At the PET-OMat-S (machine-learned potential) level, Ti3Mo5 (P4/mmm) shows a lowest optical phonon at the zone centre (negative if imaginary) of 34.55 cm⁻¹.

At the r2SCAN+D3(BJ) level, C4H2N2O4 (P21/c) (at 3 gigapascals) shows a lowest optical phonon at the zone centre (negative if imaginary) of 100.6 cm⁻¹.

According to MACE-MPA-0+D3(BJ) (machine-learned potential), CClSb (I4mm) has a lowest optical phonon at the zone centre (negative if imaginary) of 30.80 cm⁻¹.

At the PBEsol level, Ir7In (Fm-3m) shows a lowest optical phonon at the zone centre (negative if imaginary) of 83.45 cm⁻¹.

According to PET-OMat-S+D3(BJ) (machine-learned potential), ordered AlSe0.5S0.5 (R3m) has a lowest optical phonon at the zone centre (negative if imaginary) of 63.42 cm⁻¹.

According to rVV10, C7H4F2Se (P21/m) has a lowest optical phonon at the zone centre (negative if imaginary) of 22.60 cm⁻¹.

At the LDA level, TiSiC2 (P63mc) shows a lowest optical phonon at the zone centre (negative if imaginary) of 106.5 cm⁻¹.

At the r2SCAN level, LiNCO (R3m) shows a lowest optical phonon at the zone centre (negative if imaginary) of 84.58 cm⁻¹, a mean electronic relative permittivity of 2.446, a long-wavelength refractive index (mean over directions) of 1.564 and a birefringence (extraordinary less ordinary index) of 0.303.

At the rVV10 level, ReSnS2Se2 (P-3m1) shows a lowest optical phonon at the zone centre (negative if imaginary) of 30.53 cm⁻¹.

At the SevenNet-l3i5 (machine-learned potential) level, TaPt7 (C2/m) shows a lowest optical phonon at the zone centre (negative if imaginary) of 63.04 cm⁻¹.

According to PBEsol, HfSiO4 (hafnium(IV) silicate) (F-43m) (+2.4% uniaxial deformation along [110], cell otherwise fixed) has a lowest optical phonon at the zone centre (negative if imaginary) of 95.65 cm⁻¹, a mean electronic relative permittivity of 2.261 and a long-wavelength refractive index (mean over directions) of 1.504. As measured, unstrained HfSiO4 (phase not stated) has an electronic permittivity of 3.8.

At the SevenNet-0 (machine-learned potential) level, HfFeSb (P63mc) shows a lowest optical phonon at the zone centre (negative if imaginary) of 74.67 cm⁻¹.

At the PBEsol level, PbMn2F6 (P-31m) shows a lowest optical phonon at the zone centre (negative if imaginary) of 65.34 cm⁻¹.

According to PBEsol, Ga4Al3As7 (C2) (C2 atomic arrangement with 62% mixed pairs) has a lowest optical phonon at the zone centre (negative if imaginary) of 73.16 cm⁻¹.

According to rVV10, C10H14O4Pt (P-1) (at 4 gigapascals) has a lowest optical phonon at the zone centre (negative if imaginary) of 46.07 cm⁻¹.

At the r2SCAN level, Au2CdSiTe4 (I-42m) shows a lowest optical phonon at the zone centre (negative if imaginary) of 11.77 cm⁻¹.

According to PBEsol, HfOS (hafnium oxysulfide) (P213) (+1.5% uniaxial deformation along [001]) has a lowest optical phonon at the zone centre (negative if imaginary) of 102.1 cm⁻¹, a mean electronic relative permittivity of 7.320 and a long-wavelength refractive index (mean over directions) of 2.705.

At the PBEsol level, CsSrSb (P63/mmc) shows a lowest optical phonon at the zone centre (negative if imaginary) of 49.47 cm⁻¹.

At the PBEsol level, TiO2 (titanium(IV) oxide) (P63/mmc) shows a lowest optical phonon at the zone centre (negative if imaginary) of 20.11 cm⁻¹, a mean electronic relative permittivity of 3.209, a long-wavelength refractive index (mean over directions) of 1.791 and a birefringence (extraordinary less ordinary index) of 0.007. Experimentally, TiO2 (anatase, I41/amd) has a refractive index of 2.52. Experimentally, TiO2 (rutile, P42/mnm) has an electronic permittivity of 7.37 (weighted mean over directions) and a size of the birefringence of 0.287 (at 589 nm).

At the PET-OMAD-S (machine-learned potential) level, Hf3WN6 (Cmc21) shows a lowest optical phonon at the zone centre (negative if imaginary) of 63.62 cm⁻¹.

At the HSE06+D3 level, CF4 (perfluoromethane) (C2/c) (at 4 gigapascals) shows a lowest optical phonon at the zone centre (negative if imaginary) of 68.94 cm⁻¹.

At the SevenNet-l3i5 (machine-learned potential) level, ordered Si0.5Ge0.375Sn0.125 (Pmm2) (+1.5% isotropic strain within the (010) plane) shows a lowest optical phonon at the zone centre (negative if imaginary) of 78.77 cm⁻¹.

At the PET-OMat-S+D3(BJ) (machine-learned potential) level, C10H20MgO12 (P-1) (at 1 gigapascals) shows a lowest optical phonon at the zone centre (negative if imaginary) of 66.39 cm⁻¹.

According to SevenNet-0 (machine-learned potential), NbW2CoAl2 (Pmma) (remark: doubtful: it relaxed to a cell whose proportions differ from the given one's by over 8%) has a lowest optical phonon at the zone centre (negative if imaginary) of 33.25 cm⁻¹.